First-principles data

## orthorhombic silver gallium sulfide, Mg_Ga defect
r²SCAN with HSE06 band edges results
transition level above valence band (+1/0): 0.06 eV
transition level below conduction band (+1/0): 2.33 eV
transition level above valence band (0/-1): 0.12 eV
transition level below conduction band (0/-1): 2.26 eV

## K2GeAs2 (space group Ibam), C_As defect
HSE06 hybrid DFT results
transition level above valence band (0/-1): 0.94 eV
transition level below conduction band (0/-1): 0.63 eV

## (0 0 1) ZnBeSe2 surface (space group P-4m2), top layer half a plane of Be, then Se
r2SCAN meta-GGA results
empty surface states below conduction bottom: 0.38 eV
tensile surface stress averaged over directions: -0.7 N/m

## ZrHSI (space group R3m)
r²SCAN+rVV10 results
formation energy: -1.2 eV per atom

## Sr2MnO3Cl (space group P4/nmm)
r2SCAN meta-GGA results
nearest neighbours (Mn–O): 1.96 Å
nearest neighbours (Sr–O): 2.45 Å
nearest neighbours (Sr–Cl): 2.99 Å

## magnesium thioaluminate (space group R-3m), N_S defect, 6c site at fractional coordinates (0, 0, 0.12), growth optimized for forming this defect
r²SCAN+rVV10 with HSE06 band edges results
remark: further charges may be stable
formation energy with Fermi level at valence band top (charge 0): 2.11 eV
formation energy with Fermi level at valence band top (charge -1): 2.71 eV

## Ba2HfTiO6 (space group P4mm), electron trapped by its own lattice distortion
r2SCAN meta-GGA results
trapping energy: 0.19 eV
level below conduction band: 0.89 eV
distortion energy: 0.70 eV

## (10-11) holmium oxyfluoride surface (space group R-3m), top layer F, then Ho, from the bulk band edges
r2SCAN meta-GGA results
remark: 4f levels left out
electron affinity: 1.9 eV

## Ba2ZnO3 (space group C2/c), O_i defect
HSE06 hybrid DFT results
remark: further charges may be stable
transition level above valence band (0/-2): 2.22 eV
transition level below conduction band (0/-2): 2.19 eV

## AlGeI (space group Cmcm)
HSE06 hybrid DFT results
computed layer band gap: 1.08 eV

## Mg3MoO6 (space group R3), neutral Vac_O defect, Wyck. 9b, frac. coords. 0.05 0.67 0.28, O-rich environment
r2SCAN meta-GGA results
unrelaxed formation energy: 5.88 eV
change of net moment: 2 μB

## beta-Ga2O3 (space group C2/m), Be on Ga's site next to Li on Ga's site
HSE06 hybrid DFT results
binding energy (positive if they attract) (Be_Ga(0) + Li_Ga(0) → Be_Ga–Li_Ga(0)): 0.58 eV
binding energy (positive if they attract) (Be_Ga(-1) + Li_Ga(0) → Be_Ga–Li_Ga(-1)): 0.53 eV
binding energy (positive if they attract) (Be_Ga(-1) + Li_Ga(-1) → Be_Ga–Li_Ga(-2)): -0.02 eV
binding energy (positive if they attract) (Be_Ga(-1) + Li_Ga(-2) → Be_Ga–Li_Ga(-3)): -0.70 eV